First-principles data

We ran r²SCAN on an O atom (bonded to 2 In and 1 Zn; 3.86 Å from the defect) at an O vacancy holding two H (charge 0; as two H on metals; the missing O was bonded to 4 In; nearest metals In at 2.1 Å, In at 2.3 Å, In at 2.3 Å, In at 2.5 Å and Zn at 3.5 Å) in underdense amorphous InGaZnO4 of density 5.53 g/cm³ (remark: not checked against measurements; a learned potential made the glass; the structure isn't a minimum in HSE06; with the core hole its sign may differ) and found that its O 1s binding energy shift in the initial-state approximation, relative to the O mean in the pristine film is 0.00 eV and its initial-state O 1s core-level shift (CLS) from the same atom's binding energy in the pristine structure is 0.19 eV.